Calculated properties

Compound & Case & Functional & Remark & Total electron-impact ionization cross section at 50 eV [Å²] & Total electron-impact ionization cross section at 70 eV [Å²] & Total electron-impact ionization cross section at 100 eV [Å²] & Total electron-impact ionization cross section at 200 eV [Å²] & Total electron-impact ionization cross section at 500 eV [Å²] & Total electron-impact ionization cross section at 1000 eV [Å²] \\
\hline
gaseous LaCl & name: lanthanum monochloride & binary-encounter-Bethe (BEB) theory on G0W0 levels//ωB97X-D3(BJ) & not checked against measurements; a ground state's spin is unsure; spin-contaminated & 11.8 & 11.4 & 10.3 & 7.48 & 4.11 & 2.43 \\
gaseous Zn(NiPr2) & name: (diisopropylamido)zinc & binary-encounter-Bethe (BEB) theory on G0W0 levels//ωB97X-D3(BJ) & not checked against measurements & 22.0 & 23.3 & 22.8 & 18.5 & 11.3 & 6.97 \\